DFT results

Q: What does DFT-HSE06 give for vanadium at the B position in boron nitride (F-43m) (charge -1, spin 3/2, about C3v symmetry, nucleus: B with 4 N at 1.50 to 1.58 Å, 2.64 Å from the atom with the most spin, mean of 3 alike) (remark: in a test radical the isotropic part was over 25% off the all-electron value)?
A: The isotropic hyperfine parameter a for ¹¹B is 4.00 MHz and the A_dip(¹¹B) (A∥ = A_iso + 2A_dip) is 1.07 MHz.